{"formula": "bare Cu(111) surface versus the β-Si3N4(0001) surface with 6.0 OH per nm² and 6.0 NH per nm²", "case": "initial uptake of tetrakis(tert-butoxo)hafnium with no inhibitor, precursor partial pressure 10 Pa", "xc": "transition-state theory on rev-vdW-DF2//r²SCAN+rVV10 (no better than guessing on published processes)", "remark": "this method missed its lab check on sticking probabilities; first steps on ideal surfaces, not a film's selectivity; the limits are for a further step that takes 1 s or no time; the slab has a lower form; this approach missed its lab check on selectivity", "lower limit of log10 of the uptake rate on Cu(111) over that on hydroxylated Si3N4 (250 °C)": -0.8, "lower limit of log10 of the uptake rate on Cu(111) over that on hydroxylated Si3N4 (350 °C)": -2.1, "upper limit of log10 of the uptake rate on Cu(111) over that on hydroxylated Si3N4 (250 °C)": 2.1, "upper limit of log10 of the uptake rate on Cu(111) over that on hydroxylated Si3N4 (350 °C)": 2.2}